{"formula": "AgCuAl3(11-20) slab", "sg": "P3m1", "case": "8.4 Å film", "xc": "MACE-MPA-0 (machine-learned potential)", "specific surface energy [J m⁻²]": 0.8}
{"formula": "B2 potassium chloride(110) slab", "case": "16.3 Å film", "xc": "DFT (PBE)", "specific surface energy [J m⁻²]": 0.2, "experiment": "KCl (Fm-3m): surface energy = 0.11 J/m² (298 K)"}
{"formula": "Ga4PAs3(11-20) slab", "sg": "R3m", "case": "8.0 Å film", "xc": "DFT (PBE)", "specific surface energy [J m⁻²]": 0.6}
{"formula": "molybdomenite (lead selenite)", "case": "(001)-oriented surface, 6.4 Å film", "xc": "DFT-LDA", "remark": "doubtful: it includes the strain energy of another functional's geometry", "specific surface energy [J m⁻²]": 0.2}
{"formula": "barium hexafluorogermanate (BaGeF6)", "sg": "R-3m", "case": "(11-20)-oriented surface, 3.7 Å film", "xc": "PET-OMat-S (machine-learned potential)", "specific surface energy [J m⁻²]": 0.3}
{"formula": "wurtzite boron phosphide(10-10) slab", "sg": "P63mc", "case": "16.6 Å film", "xc": "SevenNet-0+D3(BJ) (machine-learned potential)", "specific surface energy [J m⁻²]": 1.6}
{"formula": "TiNiSi4(11-20) slab", "sg": "R-3m", "case": "7.3 Å film", "xc": "r2SCAN meta-GGA", "specific surface energy [J m⁻²]": 1.6}
{"formula": "cubic cadmium fluoride(110) slab", "case": "11.2 Å film", "xc": "DFT (PBE)", "specific surface energy [J m⁻²]": 0.7}
{"formula": "Ru3Al", "sg": "Immm", "case": "(010) surface, 6.5 Å film", "xc": "SevenNet-l3i5 (machine-learned potential)", "specific surface energy [J m⁻²]": 2.5}
{"formula": "Sc3In2GaN6(010) slab", "sg": "C2/m", "case": "4.8 Å film", "xc": "DFT (PBEsol)", "specific surface energy [J m⁻²]": 2.3}
{"formula": "millerite-type nickel selenide(11-20) slab", "case": "9.8 Å film", "xc": "DFT (PBEsol)", "specific surface energy [J m⁻²]": 0.7}
{"formula": "B33 HfNi", "sg": "Cmcm", "case": "(001) surface, 12.0 Å film", "xc": "DFT-LDA", "remark": "doubtful: it includes the strain energy of another functional's geometry", "specific surface energy [J m⁻²]": 2.4}
{"formula": "rock-salt TiN", "sg": "Fm-3m", "case": "(110) surface, 6.0 Å film", "xc": "DFT (PBE)", "specific surface energy [J m⁻²]": 2.7}
{"formula": "ScInN2(100) slab", "sg": "C2/m", "case": "20.4 Å film", "xc": "DFT (PBE)", "remark": "doubtful: it includes the strain energy of another functional's geometry", "specific surface energy [J m⁻²]": 0.7}
{"formula": "Mn2FeNi(110) slab", "sg": "P4/mmm", "case": "8.0 Å film", "xc": "MACE-MPA-0 (machine-learned potential)", "specific surface energy [J m⁻²]": 1.9}
{"formula": "RuCoGeSi", "sg": "P21", "case": "(100) surface, 9.2 Å film", "xc": "DFT (PBEsol)", "specific surface energy [J m⁻²]": 2.2}
{"formula": "ZrTiCoSi2(100) slab", "sg": "I-4m2", "case": "5.6 Å film", "xc": "DFT (PBEsol)", "specific surface energy [J m⁻²]": 2.0}
{"formula": "Al5GaSb6(010) slab", "sg": "Cm", "case": "13.2 Å film", "xc": "r2SCAN meta-GGA", "specific surface energy [J m⁻²]": 0.7}
{"formula": "NaGdSSe(11-20) slab", "sg": "R3m", "case": "6.1 Å film", "xc": "DFT (PBEsol)", "specific surface energy [J m⁻²]": 0.9}
{"formula": "platinum(II) sulfide (PtS)", "sg": "P42/mmc", "case": "(101)-oriented surface, 6.0 Å film", "xc": "DFT (PBEsol)", "specific surface energy [J m⁻²]": 0.9}
{"formula": "hexagonal manganese antimonide(10-10) slab", "case": "7.1 Å film", "xc": "PET-OMat-S (machine-learned potential)", "specific surface energy [J m⁻²]": 0.8}
{"formula": "Cu3Au-type Pd3Sn(111) slab", "case": "4.7 Å film", "xc": "PET-MAD-S 1.6 (machine-learned potential)", "specific surface energy [J m⁻²]": 1.3}
{"formula": "CaAl2Si2-type BaCd2As2(10-11) slab", "case": "13.9 Å film", "xc": "r2SCAN meta-GGA", "specific surface energy [J m⁻²]": 0.7}
{"formula": "MnP-type rhodium germanide(100) slab", "case": "11.3 Å film", "xc": "r2SCAN meta-GGA", "remark": "doubtful: it includes the strain energy of another functional's geometry", "specific surface energy [J m⁻²]": 2.2}